First-principles data

[HSE06 on r2SCAN geometries] InGaZnO4 in the amorphous phase, In atom (bonded to 6 O; 2.48 Å from the defect) at interstitial H (charge +1; as a hydroxyl; nearest metals Ga at 2.4 Å, In at 2.5 Å, In at 2.7 Å, In at 2.9 Å and In at 3.0 Å) (remark: such values missed their lab check, which had only other elements; a learned potential made the glass): quadrupole coupling C_Q of ¹¹⁵In = 183 MHz